Relaxed structures from a DFT study of Re on Al's site in In3AlAs4 (P-43m)

They can include metastable forms and reference structures, such as a clean host or a free molecule. Learned potentials proposed many of the starting structures, and made any amorphous part.

A periodic cell (Al11As48In36Re, charge +2, atomic moments summing to 1.7 μB), relaxed in r2SCAN+rVV10:
96
Lattice="5.9727 11.9455 5.9727 5.9727 5.9727 -11.9455 -5.9727 11.9455 -5.9727" pbc="T T T"
As 1.383 19.3 -16.533
In 2.995 11.952 -14.92
In 0.038 14.911 -14.906
In 3.013 17.883 -14.902
As 4.546 13.381 -13.369
As 1.424 16.496 -13.361
As 4.545 19.36 -13.37
As 4.547 25.311 -13.368
Re 5.971 5.977 -11.945
In 2.961 8.988 -11.902
Al 0.002 11.953 -11.937
Al 5.974 11.96 -11.941
In -2.977 14.945 -11.939
In 2.996 14.932 -11.934
Al 0.003 17.923 -11.927
Al 5.971 17.909 -11.944
In 2.983 20.899 -11.934
Al 5.971 23.87 -11.945
As 4.549 10.53 -10.518
As 1.426 13.381 -10.513
As 7.399 13.384 -10.515
As -1.428 16.496 -10.51
As 4.54 16.5 -10.51
As 1.427 19.349 -10.509
As 7.399 19.361 -10.516
As 4.542 22.459 -10.515
As 7.394 25.307 -10.52
In -2.962 11.988 -8.98
In 8.948 11.951 -8.967
In 0.008 14.949 -8.956
In 5.962 14.931 -8.967
In 2.976 17.92 -8.954
In 8.929 17.882 -8.986
In 5.957 20.9 -8.955
In 2.982 23.881 -8.962
In 2.962 6.014 -8.932
In 0.003 8.973 -8.947
In 5.935 8.984 -8.932
In 2.982 11.961 -8.949
As 4.548 7.4 -7.389
As 1.433 10.523 -7.398
As 7.415 10.512 -7.403
As -1.419 13.373 -7.394
As 4.546 13.381 -7.399
As 1.425 16.498 -7.388
As 7.389 16.497 -7.396
As 4.535 19.347 -7.399
As 10.559 19.302 -7.354
As 1.423 22.462 -7.405
As 7.397 22.461 -7.41
As 4.533 25.319 -7.406
Al 0.005 5.98 -5.968
In 2.987 8.976 -5.962
Al 5.974 11.947 -5.983
Al 0.016 11.95 -5.967
In 2.983 14.933 -5.974
In 8.935 14.912 -6.01
In -2.962 14.957 -6.007
Al -0.013 17.92 -5.97
Al 5.952 17.918 -5.973
In 2.975 20.903 -5.984
In -2.964 8.938 -5.931
As 10.56 16.538 -4.587
As 1.429 7.408 -4.544
As -1.419 10.525 -4.547
As 4.555 10.525 -4.546
As 1.433 13.377 -4.543
As 7.405 13.376 -4.539
As -1.432 16.486 -4.528
As 4.538 16.49 -4.547
As 1.43 19.35 -4.537
As 7.388 19.343 -4.547
As 4.535 22.451 -4.545
In 0.04 3.014 -3.008
In 2.994 5.988 -2.988
In 0.008 8.959 -2.975
In 5.969 8.96 -2.988
In 2.989 11.947 -2.995
In 0.009 14.926 -2.987
In 5.958 14.931 -2.995
In 2.98 17.908 -2.988
In -0.042 20.885 -3.008
As 1.425 4.557 -1.421
As 4.543 7.409 -1.424
As 1.432 10.527 -1.431
As 4.543 13.373 -1.435
As 1.428 16.486 -1.428
As 7.397 16.479 -1.434
As 4.536 19.347 -1.437
As 1.383 22.51 -1.382
In 2.975 8.958 -0.009
Al 5.97 11.945 -0.018
In 2.987 14.927 -0.012
As 4.546 10.525 1.418
As 7.395 13.371 1.418
As 4.533 16.487 1.428

A periodic cell (Al11As48In36Re), relaxed in r2SCAN+rVV10 with forces of up to 0.12 eV/Å left:
96
Lattice="5.9727 11.9455 5.9727 5.9727 5.9727 -11.9455 -5.9727 11.9455 -5.9727" pbc="T T T"
As 1.385 19.299 -16.53
In 2.986 11.947 -14.93
In 0 14.935 -14.937
As 1.427 16.488 -13.372
As 4.542 19.346 -13.374
As 4.543 25.317 -13.373
In 2.989 8.953 -11.942
Al -0.001 11.944 -11.941
In 2.986 14.929 -11.947
Al 0 17.917 -11.948
Al 5.972 17.913 -11.944
In 2.986 20.905 -11.944
Al 5.971 23.89 -11.945
As 4.543 10.517 -10.517
As 1.426 13.374 -10.516
As 7.398 13.373 -10.517
As -1.43 16.491 -10.519
As 4.542 16.488 -10.517
As 1.426 19.346 -10.518
As 7.401 19.346 -10.514
As 4.544 22.463 -10.514
As 7.399 25.315 -10.516
In 2.99 5.973 -8.964
In -0.001 8.958 -8.956
In 5.969 8.951 -8.965
In -2.994 11.945 -8.952
In 2.984 11.944 -8.96
In 8.957 11.946 -8.959
In -0.003 14.934 -8.96
In 5.972 14.931 -8.959
In 2.984 17.918 -8.959
In 8.962 17.916 -8.954
In 5.972 20.904 -8.957
In 2.984 23.89 -8.957
As 4.542 7.4 -7.399
As 1.426 10.518 -7.4
As 7.399 10.511 -7.405
As -1.428 13.373 -7.402
As 4.542 13.373 -7.401
As 1.425 16.49 -7.399
As 7.398 16.49 -7.4
As 4.542 19.345 -7.401
As 10.554 19.305 -7.359
As 1.426 22.462 -7.398
As 7.403 22.461 -7.399
As 4.546 25.319 -7.404
In 2.986 2.985 -5.972
Al 0.001 5.972 -5.97
In -2.993 8.961 -5.969
In 2.984 8.96 -5.973
Al -0.003 11.944 -5.972
Al 5.973 11.945 -5.976
In -2.993 14.923 -5.974
In 2.986 14.931 -5.972
In 8.963 14.936 -5.973
Al -0.005 17.917 -5.971
Al 5.974 17.918 -5.972
In 2.985 20.903 -5.972
As 10.562 16.533 -4.589
As 1.427 7.401 -4.543
As -1.428 10.516 -4.545
As 4.545 10.518 -4.547
As 1.426 13.374 -4.545
As 7.402 13.375 -4.544
As -1.434 16.485 -4.545
As 4.546 16.49 -4.545
As 1.425 19.348 -4.54
As 7.398 19.346 -4.542
As 4.539 22.461 -4.539
In 0 2.98 -2.98
In 2.985 5.972 -2.987
In -0.004 8.957 -2.986
In 5.971 8.959 -2.986
In -2.991 11.942 -2.99
In 2.985 11.945 -2.988
In -0.001 14.932 -2.985
In 5.97 14.931 -2.985
In 2.986 17.917 -2.987
In -0.003 20.91 -2.98
As 1.428 4.544 -1.428
As -1.428 7.399 -1.426
As 4.542 7.4 -1.429
As 1.427 10.515 -1.429
As 4.542 13.372 -1.428
As 1.429 16.49 -1.426
As 7.403 16.489 -1.431
As 4.54 19.347 -1.425
As 1.383 22.504 -1.38
Re -0.004 0.008 -0.003
Al 0 5.968 0.001
In 2.985 8.958 0.001
Al 5.972 11.945 0.003
In 2.987 14.931 0.002
As 4.544 10.518 1.427
As 7.401 13.373 1.43
As 4.544 16.487 1.433

A periodic cell (Al11As48In36Re, charge +1, atomic moments summing to 0.8 μB), relaxed in r2SCAN+rVV10:
96
Lattice="5.9727 11.9455 5.9727 5.9727 5.9727 -11.9455 -5.9727 11.9455 -5.9727" pbc="T T T"
As 1.382 19.301 -16.526
In 0.016 14.924 -14.926
As 1.429 16.489 -13.369
As 4.542 19.354 -13.372
As 4.545 25.312 -13.371
In 2.974 8.968 -11.921
Al 0.004 11.943 -11.939
In -2.976 14.933 -11.941
In 2.994 14.929 -11.941
Al 0.003 17.917 -11.94
In 2.984 20.902 -11.938
As 4.545 10.522 -10.519
As 1.426 13.377 -10.516
As 7.398 13.377 -10.516
As -1.425 16.491 -10.514
As 4.542 16.494 -10.513
As 1.426 19.346 -10.515
As 4.545 22.459 -10.516
In -0.001 8.964 -8.954
In 5.957 8.964 -8.953
In 2.982 11.95 -8.957
In 8.948 11.949 -8.96
In -2.973 11.968 -8.966
In 0.005 14.94 -8.957
In 5.966 14.929 -8.962
In 2.981 17.92 -8.957
In 8.943 17.896 -8.971
In 5.965 20.899 -8.957
In 2.986 23.882 -8.958
In 2.974 5.993 -8.948
As 4.546 7.398 -7.396
As 1.43 10.516 -7.401
As 7.405 10.511 -7.402
As -1.42 13.371 -7.397
As 4.543 13.374 -7.402
As 1.427 16.494 -7.394
As 7.392 16.492 -7.398
As 4.539 19.345 -7.4
As 1.424 22.461 -7.403
As 7.405 22.458 -7.41
As 4.545 25.314 -7.405
Al 0.003 5.976 -5.969
In 2.987 8.966 -5.969
Al 0.01 11.944 -5.97
Al 5.976 11.947 -5.98
In -2.974 14.938 -5.993
In 2.984 14.93 -5.975
In 8.948 14.923 -5.997
Al -0.012 17.914 -5.973
Al 5.961 17.916 -5.973
In 2.976 20.898 -5.98
In -2.976 8.949 -5.947
As 10.565 16.533 -4.585
As 1.432 7.401 -4.543
As -1.42 10.518 -4.547
As 4.552 10.522 -4.547
As 1.431 13.374 -4.544
As 7.408 13.376 -4.54
As -1.437 16.484 -4.533
As 4.541 16.487 -4.547
As 1.423 19.343 -4.542
As 7.392 19.342 -4.546
As 4.535 22.452 -4.545
In 0.017 2.992 -2.989
In -2.976 5.975 -2.985
In 2.994 5.977 -2.986
In 0.005 8.956 -2.982
In 5.971 8.958 -2.989
In -2.971 11.924 -2.974
In 2.989 11.946 -2.992
In 0.004 14.927 -2.987
In 5.966 14.93 -2.991
In 2.98 17.909 -2.991
In -0.018 20.897 -2.994
As 1.43 4.549 -1.425
As -1.425 7.402 -1.426
As 4.544 7.407 -1.426
As 1.43 10.521 -1.432
As 4.546 13.371 -1.432
As 1.427 16.485 -1.429
As 7.402 16.48 -1.43
As 4.535 19.345 -1.434
As 1.38 22.503 -1.39
Re 0.001 0.002 -0.001
Al 0.002 5.975 0.002
In 2.978 8.957 -0.004
Al -0.001 11.937 0
Al 5.972 11.943 -0.006
In 2.99 14.929 -0.009
Al -0.001 17.906 0
As 4.543 10.519 1.423
As 1.429 13.381 1.428
As 7.4 13.371 1.425
As 4.544 16.483 1.427
As 1.426 19.336 1.426
As 4.589 13.328 4.583

A periodic cell (Al5As24In18Re, charge +2, net moment 2 μB), relaxed in HSE06:
48
Lattice="-5.9727 -5.9727 5.9727 -5.9727 5.9727 5.9727 -5.9727 0 -11.9455" pbc="T T T"
As -7.358 -1.386 -10.554
In -8.977 0.047 -8.932
As -10.513 -1.432 -7.401
As -7.397 1.441 -7.396
In -8.926 -2.963 -6.008
Al -5.976 0.001 -5.953
In -8.947 2.975 -5.928
As -10.557 -4.577 -4.583
As -7.404 -1.435 -4.533
As -10.511 1.417 -4.544
As -4.542 1.44 -4.536
In -11.978 -2.957 -2.968
In -8.943 0.001 -2.978
In -3.022 -0.04 -3.007
In -11.88 2.974 -2.967
In -5.98 2.983 -2.985
As -10.496 -1.437 -1.439
As -4.561 -1.421 -1.417
As -13.371 1.435 -1.44
As -7.4 1.435 -1.427
As -10.515 4.563 -1.418
In -8.96 -3.001 -0.004
Al -11.927 0.001 -0.015
Al -5.995 0 0.014
In -8.959 2.978 -0.003
As -13.359 -1.421 1.416
As -7.423 -1.44 1.435
As -10.515 1.434 1.424
As -4.552 1.436 1.44
As -7.405 4.563 1.416
In -5.942 -2.957 2.963
In -14.899 -0.04 3.003
In -8.975 -0.001 2.975
In -11.938 2.982 2.979
In -6.038 2.978 2.964
As -10.516 -1.434 4.531
As -13.376 1.44 4.531
As -7.407 1.418 4.54
As -7.363 -4.578 4.582
In -8.973 2.972 5.925
Re -5.979 -5.963 5.978
In -8.994 -2.964 6.005
Al -11.944 0.001 5.951
Al -5.973 0.005 5.971
As -7.408 -1.427 7.399
As -10.525 1.438 7.397
In -8.941 0.048 8.927
As -10.57 -1.375 10.561

A periodic cell (Al5As24In18Re, charge +4), relaxed in HSE06:
48
Lattice="-5.9727 -5.9727 5.9727 -5.9727 5.9727 5.9727 -5.9727 0 -11.9455" pbc="T T T"
As -7.295 -1.328 -10.595
In -9.005 0.078 -8.901
As -10.505 -1.453 -7.397
As -7.388 1.429 -7.394
In -8.894 -2.949 -6.01
Al -5.981 -0.005 -5.933
In -8.919 2.939 -5.894
As -10.585 -4.584 -4.606
As -10.52 1.411 -4.55
As -7.395 -1.439 -4.512
As -4.557 1.453 -4.538
In -8.938 0.002 -2.975
In -3.06 -0.046 -3.028
In -5.997 2.983 -2.992
In -11.999 -2.938 -2.943
In -11.84 2.925 -2.915
As -10.48 -1.441 -1.444
As -4.55 -1.409 -1.395
As -13.376 1.415 -1.423
As -7.408 1.442 -1.43
As -10.519 4.582 -1.421
In -8.966 -3.01 -0.001
Al -11.899 -0.006 -0.016
Al -6.026 -0.011 0.014
In -8.956 2.974 -0.001
As -13.367 -1.403 1.399
As -7.443 -1.447 1.443
As -10.507 1.442 1.425
As -4.552 1.414 1.42
As -7.402 4.589 1.421
In -5.922 -2.939 2.94
In -6.075 2.932 2.909
In -14.866 -0.045 3.027
In -8.983 0.001 2.973
In -11.922 2.98 2.983
As -10.53 -1.434 4.512
As -7.392 1.412 4.543
As -13.366 1.459 4.534
As -7.34 -4.59 4.617
Al -11.943 0.003 5.932
In -8.998 2.93 5.892
Re -5.976 -5.943 5.977
In -9.034 -2.945 6.01
Al -5.965 -0.011 5.965
As -7.406 -1.445 7.384
As -10.533 1.425 7.4
In -8.902 0.075 8.887
As -10.628 -1.317 10.598

A periodic cell (Al5As24In18Re, charge -2, net moment 2 μB), relaxed in HSE06:
48
Lattice="-5.9727 -5.9727 5.9727 -5.9727 5.9727 5.9727 -5.9727 0 -11.9455" pbc="T T T"
As -7.389 -1.341 -10.527
As -7.432 1.428 -7.425
Al -5.989 0.013 -6.007
In -8.971 3.031 -6.023
In -8.987 -3.044 -5.94
As -10.538 -4.648 -4.56
As -7.416 -1.42 -4.564
As -10.525 1.467 -4.556
As -4.567 1.453 -4.581
In -11.904 -3.038 -3.011
In -5.987 -2.962 -2.982
In -14.895 -0.055 -3.008
In -8.977 0.02 -3.012
In -3.002 0.039 -3.019
In -11.993 3.024 -3
As -10.528 -1.408 -1.438
As -4.539 -1.419 -1.445
As -13.374 1.423 -1.435
As -7.401 1.434 -1.446
As -10.51 4.543 -1.431
In -8.964 -2.945 0
Al -11.956 0.01 0.012
Al -5.966 0.006 -0.009
In -8.961 2.985 -0.002
As -13.38 -1.421 1.444
As -7.394 -1.414 1.441
As -10.519 1.438 1.448
As -4.543 1.42 1.43
As -7.409 4.541 1.428
In -11.935 -2.963 2.984
In -6.01 -3.04 3.009
In -3.025 -0.058 3.004
In -14.916 0.04 3.013
In -8.944 0.022 3.011
In -5.923 3.021 2.995
As -7.386 -4.645 4.558
As -4.575 -1.469 4.573
As -10.509 -1.414 4.561
As -13.359 1.456 4.582
As -7.394 1.467 4.555
In -8.935 -3.04 5.931
Al -11.935 0.017 6.005
Al -5.976 -0.005 5.974
In -8.944 3.036 6.018
Re -5.972 5.959 5.967
As -7.373 -1.472 7.373
As -10.485 1.432 7.418
As -10.528 -1.344 10.524

A periodic cell (Al5As24In18Re, charge -4, net moment 2 μB), relaxed in HSE06:
48
Lattice="-5.9727 -5.9727 5.9727 -5.9727 5.9727 5.9727 -5.9727 0 -11.9455" pbc="T T T"
In -8.923 -0.051 -8.897
As -7.275 1.482 -7.532
As -10.451 -1.466 -7.291
Al -5.966 0.019 -6.052
Al -11.943 -0.023 -5.967
In -8.867 2.94 -6.023
In -9.143 -3.133 -5.504
As -11.002 -5.077 -5.071
As -7.362 -1.341 -4.551
As -4.564 1.481 -4.595
As -13.248 -1.492 -4.489
As -10.516 1.465 -4.545
In -11.435 -3.142 -3.187
In -6.029 -2.94 -2.956
In -8.966 0.021 -2.975
In -3.045 0.022 -3.049
In -14.818 -0.066 -2.924
In -11.996 2.95 -2.912
As -10.473 4.612 -1.516
As -4.537 -1.437 -1.423
As -10.526 -1.346 -1.36
As -7.392 1.477 -1.433
As -13.453 1.484 -1.285
In -8.928 -2.906 0.006
Al -5.954 0.028 -0.027
In -9.018 3.023 -0.041
Al -11.992 0.021 0.053
As -7.357 -1.374 1.449
As -4.474 1.384 1.389
As -7.426 4.507 1.429
As -13.463 -1.357 1.486
As -10.541 1.478 1.467
In -15.111 0.414 2.814
In -5.932 2.917 2.93
In -11.968 -2.917 2.954
In -8.969 0.029 2.995
In -5.938 -2.948 3.051
As -7.485 -4.534 4.445
As -7.409 1.439 4.549
As -4.502 4.425 4.468
As -10.528 -1.399 4.569
As -13.367 1.438 4.608
Re -6.329 5.583 5.595
In -8.891 -2.946 5.981
Al -11.957 0.023 6.029
In -9.026 2.913 6.035
As -7.475 4.436 7.427
As -10.519 1.362 7.512

A periodic cell (Al5As24In18Re, charge -3, net moment 3 μB), relaxed in HSE06:
48
Lattice="-5.9727 -5.9727 5.9727 -5.9727 5.9727 5.9727 -5.9727 0 -11.9455" pbc="T T T"
As -7.388 1.39 -7.465
In -8.967 2.962 -6.071
Al -5.964 0.001 -6.021
In -9.004 -3.008 -5.922
As -10.573 -4.62 -4.609
As -7.395 -1.403 -4.559
As -10.533 1.444 -4.562
As -4.549 1.435 -4.576
In -11.883 -3.014 -3.03
In -5.994 -2.969 -2.976
In -14.948 -0.084 -2.968
In -8.983 0.015 -3.012
In -2.966 0.041 -2.982
In -12.04 2.969 -3.002
As -7.402 1.432 -1.454
As -10.522 4.513 -1.461
As -10.539 -1.392 -1.42
As -4.523 -1.45 -1.44
As -13.416 1.4 -1.401
In -8.972 -2.946 -0.007
Al -11.987 -0.002 0.025
Al -5.955 -0.004 -0.038
In -8.971 2.98 -0.01
As -13.414 -1.453 1.425
As -7.402 -1.394 1.406
As -10.538 1.435 1.44
As -4.52 1.398 1.384
As -7.416 4.508 1.442
In -2.987 -0.087 2.947
In -11.946 -2.971 2.962
In -6.048 -3.012 3.012
In -14.965 0.043 2.96
In -8.957 0.016 2.995
In -5.895 2.968 2.985
As -4.569 -1.452 4.546
As -10.546 -1.401 4.541
As -7.405 1.444 4.546
As -7.361 -4.619 4.587
As -13.392 1.438 4.563
As -4.586 4.563 4.577
In -8.933 -3.008 5.898
Al -11.978 0.001 6.004
Al -5.985 -0.023 5.966
Re -5.983 5.937 5.963
In -8.972 2.962 6.051
As -7.396 -1.457 7.384
As -10.55 1.392 7.445
As -7.379 4.557 7.351

A periodic cell (Al5As24In18Re, charge +3, net moment 1 μB), relaxed in HSE06:
48
Lattice="-5.9727 -5.9727 5.9727 -5.9727 5.9727 5.9727 -5.9727 0 -11.9455" pbc="T T T"
As -10.506 -1.45 -7.395
As -7.394 1.431 -7.404
In -8.902 -2.965 -6.014
Al -5.979 -0.003 -5.947
In -8.925 2.961 -5.916
As -10.591 -4.577 -4.591
As -10.505 1.414 -4.552
As -13.275 4.591 -4.595
As -7.403 -1.439 -4.526
As -4.55 1.45 -4.539
In -11.986 -2.946 -2.953
In -8.932 0.004 -2.973
In -3.049 -0.047 -3.02
In -11.854 2.957 -2.954
In -5.987 2.987 -2.991
As -10.489 -1.435 -1.444
As -4.563 -1.414 -1.405
As -13.362 1.424 -1.44
As -7.401 1.447 -1.428
As -10.513 4.573 -1.422
In -8.961 -2.998 -0.002
Al -11.908 0.001 -0.016
Al -6.013 0.001 0.015
In -8.958 2.984 -0.002
As -13.357 -1.412 1.404
As -7.429 -1.439 1.442
As -10.514 1.446 1.424
As -4.563 1.429 1.44
As -7.409 4.577 1.421
In -5.932 -2.947 2.95
In -14.877 -0.047 3.018
In -8.986 0.003 2.969
In -3.025 0.057 3.021
In -11.932 2.986 2.985
In -6.065 2.965 2.951
As -10.52 -1.434 4.523
As -7.41 1.416 4.546
As -13.371 1.45 4.534
As -7.329 -4.577 4.593
As -4.654 4.604 4.603
Al -11.943 0 5.945
In -8.993 2.956 5.913
Re -5.98 -5.954 5.978
In -9.022 -2.963 6.012
Al -5.969 0 5.967
As -7.407 -1.444 7.388
As -10.527 1.426 7.408
In -8.914 0.054 8.914

A periodic cell (Al5As24In18Re, net moment 2 μB), relaxed in HSE06:
48
Lattice="-5.9727 -5.9727 5.9727 -5.9727 5.9727 5.9727 -5.9727 0 -11.9455" pbc="T T T"
As -7.409 1.416 -7.426
In -8.955 -3.021 -5.992
Al -5.979 -0.002 -5.982
In -8.948 2.979 -5.992
As -10.556 -4.624 -4.619
As -7.422 -1.435 -4.563
As -10.522 1.441 -4.558
As -4.543 1.43 -4.541
In -11.94 -3.031 -3.025
In -5.991 -2.985 -3.004
In -8.971 -0.001 -3.001
In -3.014 -0.029 -2.986
In -11.955 3.016 -3.021
As -16.442 -1.375 -1.451
As -10.525 -1.449 -1.459
As -13.365 1.432 -1.465
As -4.575 -1.439 -1.427
As -7.412 1.425 -1.442
As -10.518 4.542 -1.44
In -8.97 -2.986 -0.01
Al -11.941 -0.001 -0.025
Al -5.998 -0.004 0.011
In -8.967 2.979 -0.01
As -7.413 -1.454 1.444
As -13.363 -1.441 1.409
As -1.491 -1.365 1.435
As -10.523 1.427 1.425
As -4.575 1.431 1.446
As -7.418 4.543 1.425
In -11.945 -2.985 2.986
In -5.995 -3.032 3.01
In -14.925 -0.033 2.966
In -8.967 0 2.984
In -3.063 -0.009 3.029
In -5.982 3.014 3.001
As -10.52 -1.43 4.545
As -13.398 1.431 4.521
As -7.417 1.442 4.542
As -7.388 -4.622 4.607
As -4.579 -1.466 4.567
In -8.987 -3.017 5.971
Al -11.962 0.003 5.965
Al -5.985 -0.001 5.966
In -8.985 2.986 5.977
Re -5.98 5.886 5.96
As -7.388 -1.467 7.363
As -10.527 1.418 7.41
In -8.902 -0.008 8.897

A periodic cell (Al5As24In18Re), relaxed in HSE06:
48
Lattice="-5.9727 -5.9727 5.9727 -5.9727 5.9727 5.9727 -5.9727 0 -11.9455" pbc="T T T"
As -7.411 1.436 -7.419
In -8.971 -3.003 -5.992
Al -5.984 -0.005 -5.988
In -8.971 2.983 -5.983
As -10.566 -4.601 -4.598
As -7.416 -1.443 -4.562
As -10.517 1.419 -4.551
As -4.545 1.415 -4.548
In -11.946 -2.999 -3.009
In -8.966 -0.014 -3
In -2.999 -0.019 -2.987
In -11.942 2.989 -3.009
In -5.972 2.974 -2.99
As -10.519 -1.444 -1.442
As -4.563 -1.445 -1.439
As -13.377 1.432 -1.449
As -7.411 1.418 -1.442
As -10.518 4.537 -1.439
In -8.969 -3.001 -0.011
Al -11.953 -0.008 -0.013
Al -5.985 -0.007 -0.001
In -8.969 2.97 -0.01
As -13.373 -1.447 1.424
As -7.418 -1.446 1.423
As -1.413 -1.403 1.389
As -10.524 1.418 1.425
As -4.56 1.432 1.434
As -7.42 4.535 1.421
In -5.99 -2.997 2.989
In -14.938 -0.02 2.968
In -8.97 -0.014 2.981
In -3 -0.002 2.982
In -11.964 2.974 2.972
In -5.993 2.991 2.993
As -10.521 -1.441 4.543
As -4.554 -1.439 4.534
As -13.393 1.415 4.528
As -7.42 1.419 4.534
As -7.371 -4.6 4.579
As -4.585 4.578 4.574
In -8.966 -3.005 5.97
Al -11.956 -0.006 5.97
Al -5.985 -0.007 5.966
In -8.968 2.98 5.964
Re -5.987 5.954 5.968
As -7.415 -1.44 7.397
As -10.529 1.434 7.402
In -8.966 0.001 8.947

A periodic cell (Al5As24In18Re, charge -1, net moment 3 μB), relaxed in HSE06:
48
Lattice="-5.9727 -5.9727 5.9727 -5.9727 5.9727 5.9727 -5.9727 0 -11.9455" pbc="T T T"
As -7.447 1.422 -7.424
In -8.983 -3.062 -5.957
Al -6.01 -0.001 -6.008
In -8.981 3.023 -6.013
As -7.432 -1.439 -4.571
As -4.588 1.447 -4.592
As -10.534 1.454 -4.564
As -10.492 -4.662 -4.516
In -3.054 -0.012 -3.062
In -11.919 -3.055 -3.008
In -5.992 -2.978 -3
In -8.983 0.006 -3.018
In -11.983 3.021 -3.011
As -10.532 -1.43 -1.453
As -13.372 1.416 -1.455
As -7.414 1.421 -1.452
As -4.559 -1.434 -1.446
As -10.522 4.533 -1.43
In -8.971 -2.965 -0.009
Al -11.952 -0.001 -0.006
Al -5.987 -0.005 -0.008
Re -0.01 -0.002 -0.009
In -8.969 2.97 -0.01
As -13.378 -1.435 1.428
As -7.407 -1.436 1.439
As -1.457 -1.341 1.441
As -10.522 1.424 1.437
As -4.566 1.416 1.434
As -7.414 4.532 1.414
In -6.015 -3.057 2.993
In -11.946 -2.978 2.984
In -14.882 -0.013 3.042
In -8.955 0.005 3
In -3.066 -0.045 3.025
In -5.952 3.019 2.992
As -7.448 -4.662 4.501
As -7.404 1.454 4.547
As -4.589 -1.497 4.571
As -10.51 -1.435 4.553
As -13.353 1.449 4.575
In -8.957 -3.059 5.934
Al -11.932 0.002 5.991
Al -5.984 -0.014 5.966
In -8.953 3.026 5.994
As -7.376 -1.498 7.36
As -10.488 1.423 7.406
In -8.901 -0.045 8.901
As -10.508 -1.344 10.489

A periodic cell (Al5As24In18Re, charge -1, net moment 1 μB), relaxed in HSE06:
48
Lattice="-5.9727 -5.9727 5.9727 -5.9727 5.9727 5.9727 -5.9727 0 -11.9455" pbc="T T T"
As -7.41 1.418 -7.423
In -8.991 -3.039 -5.964
Al -5.983 -0.004 -5.983
In -8.959 2.996 -6.01
As -10.591 -4.647 -4.63
As -7.43 -1.438 -4.566
As -10.528 1.449 -4.56
As -4.542 1.427 -4.548
In -11.931 -3.04 -3.035
In -5.994 -2.982 -2.999
In -8.983 0 -3.01
In -2.987 0.006 -2.974
In -11.977 3.016 -3.015
As -16.456 -1.369 -1.451
As -10.535 -1.443 -1.454
As -4.565 -1.437 -1.438
As -13.374 1.433 -1.448
As -7.415 1.424 -1.448
As -10.517 4.541 -1.441
In -8.97 -2.975 -0.01
Al -11.951 0 -0.013
Al -5.988 -0.002 -0.001
In -8.969 2.98 -0.01
As -13.372 -1.438 1.423
As -7.404 -1.447 1.438
As -1.479 -1.365 1.433
As -10.521 1.424 1.432
As -4.563 1.431 1.431
As -7.421 4.541 1.425
In -11.942 -2.982 2.982
In -6.004 -3.039 3.018
In -14.951 0.004 2.955
In -8.954 0 2.992
In -3.052 -0.022 3.018
In -5.961 3.014 2.996
As -10.51 -1.434 4.548
As -13.399 1.428 4.528
As -7.41 1.449 4.545
As -7.349 -4.645 4.613
As -4.577 -1.459 4.566
In -8.948 -3.037 5.943
Al -11.958 -0.001 5.966
Al -5.985 -0.005 5.966
In -8.977 2.998 5.993
Re -5.981 5.863 5.961
As -7.39 -1.462 7.366
As -10.528 1.419 7.406
In -8.913 -0.018 8.909

A periodic cell (Al5As24In18Re, charge +1, net moment 3 μB), relaxed in HSE06:
48
Lattice="-5.9727 -5.9727 5.9727 -5.9727 5.9727 5.9727 -5.9727 0 -11.9455" pbc="T T T"
As -10.542 -1.456 -7.374
As -7.399 1.426 -7.418
In -8.925 -2.994 -6.008
Al -5.967 0.005 -5.971
In -8.921 2.986 -5.965
As -10.539 -4.604 -4.62
As -7.407 -1.431 -4.553
As -10.506 1.45 -4.559
As -4.534 1.441 -4.538
In -14.846 0.023 -3.063
In -11.952 -3.01 -3.011
In -5.973 -2.982 -3.001
In -8.956 0.006 -2.998
In -3.014 -0.026 -2.99
In -11.908 3.026 -3.012
As -16.412 -1.358 -1.46
As -10.507 -1.447 -1.462
As -13.346 1.45 -1.471
As -4.569 -1.421 -1.423
As -7.403 1.433 -1.439
As -10.502 4.561 -1.434
In -8.959 -2.984 -0.007
Al -11.919 0.01 -0.03
Al -5.996 0.005 0.019
In -8.954 2.984 -0.007
As -13.344 -1.421 1.409
As -1.494 -1.346 1.447
As -10.507 1.435 1.426
As -7.41 4.563 1.423
As -7.409 -1.452 1.453
As -4.57 1.447 1.455
In -11.94 -2.981 2.987
In -5.961 -3.013 2.999
In -14.9 -0.03 2.976
In -8.958 0.006 2.986
In -3.067 0.024 3.048
In -6.003 3.023 2.993
As -10.513 -1.424 4.541
As -13.383 1.443 4.524
As -7.406 1.451 4.545
As -7.384 -4.6 4.615
In -8.995 -2.988 5.992
Al -11.949 0.012 5.96
Al -5.971 0.016 5.966
In -8.984 2.993 5.952
Re -5.967 5.885 5.96
As -7.372 -1.455 7.361
As -10.51 1.43 7.407

A periodic cell (Al5As24In18Re, charge +1, net moment 1 μB), relaxed in HSE06:
48
Lattice="-5.9727 -5.9727 5.9727 -5.9727 5.9727 5.9727 -5.9727 0 -11.9455" pbc="T T T"
As -7.396 1.448 -7.415
In -8.938 -2.982 -6.005
Al -5.972 0.009 -5.975
In -8.951 2.988 -5.959
As -10.555 -4.584 -4.598
As -7.403 -1.431 -4.556
As -10.501 1.422 -4.549
As -4.535 1.437 -4.54
In -11.944 -2.978 -2.992
In -8.947 -0.004 -2.991
In -3.007 -0.033 -2.999
In -11.905 2.992 -3
As -10.5 -1.434 -1.441
As -4.559 -1.43 -1.428
As -13.362 1.441 -1.45
As -7.402 1.435 -1.437
As -10.511 4.555 -1.433
In -8.957 -2.993 -0.008
Al -11.928 0.006 -0.016
Al -5.986 0.007 0.005
Re -0.004 -0.001 0
In -8.956 2.984 -0.008
As -13.354 -1.431 1.416
As -7.412 -1.436 1.427
As -10.509 1.435 1.424
As -4.552 1.445 1.438
As -7.403 4.554 1.421
In -11.938 -2.987 2.99
In -5.967 -2.977 2.975
In -14.906 -0.034 2.984
In -8.966 -0.004 2.977
In -2.995 0.031 2.992
In -11.947 2.986 2.968
In -6.006 2.996 2.988
As -10.51 -1.43 4.542
As -4.537 -1.435 4.532
As -13.379 1.436 4.525
As -7.41 1.422 4.535
As -7.356 -4.584 4.583
As -4.59 4.586 4.588
In -8.964 2.984 5.943
In -8.974 -2.983 5.987
Al -11.944 0.008 5.962
Al -5.971 0.003 5.967
As -7.406 -1.433 7.402
As -10.519 1.444 7.403
As -7.36 4.575 7.354
In -8.946 0.032 8.94
